Crystal	Case	Functional	Remark	Result
β-phase Si3N4 (0001) surface functionalized with NH2 at 6.0 groups/nm² and NH at 6.0 groups/nm²	etch step (*N)2(*NH)Si(CH3) + HF(g) → (*N)2(*NH)SiF + CH4(g) (HF replacing CH3), 1.50 nm² cell	r2SCAN+rVV10	-	ZPE correction to Ea (adsorbed state → TS) -0.09 eV; ZPE correction to the transition-state energy relative to the separated reactants -0.03 eV; ZPE(adsorbed reactant state) − ZPE(separated reactants) 0.06 eV; zero-point correction ΔE_ZPE to the energy of reaction from isolated reactants to isolated products 0.04 eV
SiO2(101) (α-cristobalite, 4.9 single silanols/nm²)	reaction Sn-O-H* + SiMe3(NMe2) → Sn-O-SiMe3* + HNMe2 (next cycle's ligand exchange; following O-H* + SnCl4 → O-SnCl3* + HCl and then O-SnCl3* + H2O → O-SnCl2(OH)* + HCl and then O-SnCl2(OH)* + H2O → O-SnCl(OH)2* + HCl and then O-SnCl(OH)2* + H2O → O-Sn(OH)3* + HCl; the grafted Sn is bonded to one O and one OH of the surface), 1.63 nm² cell	r2SCAN+rVV10	the reference surface relaxed to a lower form; the saddle covers only a later part of the step; the starting fragment isn't quite the equation's	zero-point correction to the activation barrier (from the start of the path) 0.00 eV; zero-point energy correction to the transition-state energy relative to the separated reactants 0.03 eV
Ge(100)-(2×1):H with one H per dimer atom	etch step (*Ge)2(*GeH)Ge• + CHF3(g) → (*Ge)2(*GeH)GeF + CHF2(g) (the dangling bond taking F from CHF3), 1.28 nm² cell	r2SCAN+rVV10	-	ZPE correction to Ea (adsorbed state → TS) -0.10 eV; ZPE correction to the transition-state energy relative to the separated reactants -0.09 eV; ZPE(adsorbed reactant state) − ZPE(separated reactants) 0.01 eV; zero-point correction ΔE_ZPE to the energy of reaction from isolated reactants to isolated products -0.11 eV
hydroxylated Al2O3(0001) of the α phase, with 15.3 bridging OH groups per nm²	reaction O-H* + Ti(OEt)4 → O-Ti(OEt)3* + EtOH (first ligand exchange), 1.37 nm² cell	r2SCAN+rVV10	-	ΔZPE (adsorbed reactants → transition state) -0.13 eV; zero-point energy correction to the transition-state energy relative to the separated reactants -0.13 eV; vibrational zero-point contribution to the adsorption energy ΔE_ads in the pre-reaction complex 0.00 eV; ΔZPVE from isolated reactants to isolated products -0.01 eV